First-principles data

Au4Ba3 (Cmcm, #63) was studied in r²SCAN, where its mean Bader basin volume (Ba) equals 28.0 Å³ and its mean Bader basin volume (Au) equals 32.8 Å³.

MoNa2F5 (C2/c, #15) was studied in r2SCAN+U, where its mean Bader basin volume (Na) equals 8.5 Å³, its mean Bader basin volume (Mo) equals 13.0 Å³ and its mean Bader basin volume (F) equals 16.5 Å³.

Within r²SCAN, Pd2Sr3Ge4 (C2/m, #12) is found to have a mean Bader basin volume (Sr) of 19.9 Å³, a mean Bader basin volume (Pd) of 27.4 Å³ and a mean Bader basin volume (Ge) of 26.8 Å³.

PtY2Si (Amm2, #38) was studied in r²SCAN, where its mean Bader basin volume (Y) equals 15.9 Å³, its mean Bader basin volume (Pt) equals 30.9 Å³ and its mean Bader basin volume (Si) equals 26.6 Å³.

Within r²SCAN, KTaSi3O9 (P-6c2) is found to have a mean Bader basin volume (K) of 21.3 Å³, a mean Bader basin volume (Ta) of 8.8 Å³, a mean Bader basin volume (Si) of 2.8 Å³ and a mean Bader basin volume (O) of 16.9 Å³.

(NH3OH)C3H2O2N9 (P1, #1) was studied in r2SCAN+rVV10, where its mean Bader basin volume (C) equals 5.3 Å³, its mean Bader basin volume (H) equals 2.3 Å³, its mean Bader basin volume (O) equals 14.7 Å³ and its mean Bader basin volume (N) equals 12.6 Å³.

Within r²SCAN, GaAgFr2F6 (Fm-3m, #225) is found to have a mean Bader basin volume (Fr) of 33.9 Å³, a mean Bader basin volume (Ag) of 19.6 Å³, a mean Bader basin volume (Ga) of 6.6 Å³ and a mean Bader basin volume (F) of 13.7 Å³.

Within r²SCAN, SnGa2Sr3Si (Imm2, #44) is found to have a mean Bader basin volume (Sr) of 21.8 Å³, a mean Bader basin volume (Ga) of 26.8 Å³, a mean Bader basin volume (Sn) of 44.2 Å³ and a mean Bader basin volume (Si) of 39.3 Å³.

Within r²SCAN, ordered TiNiCuIn0.5Ga0.5 (P-4m2, #115) is found to have a mean Bader basin volume (Ti) of 10.1 Å³, a mean Bader basin volume (Ni) of 14.8 Å³, a mean Bader basin volume (Cu) of 13.8 Å³, a mean Bader basin volume (In) of 17.3 Å³ and a mean Bader basin volume (Ga) of 13.8 Å³.

Within r²SCAN, VTiC (P3m1, #156) is found to have a mean Bader basin volume (Ti) of 10.7 Å³, a mean Bader basin volume (V) of 13.2 Å³ and a mean Bader basin volume (C) of 11.7 Å³.

CaNi (Cmcm) was studied in r²SCAN, where its mean Bader basin volume (Ca) equals 15.8 Å³ and its mean Bader basin volume (Ni) equals 27.9 Å³.

Within r2SCAN+rVV10, Fr2OsBr6 (Fm-3m) is found to have a mean Bader basin volume (Fr) of 39.8 Å³, a mean Bader basin volume (Os) of 15.5 Å³ and a mean Bader basin volume (Br) of 35.2 Å³.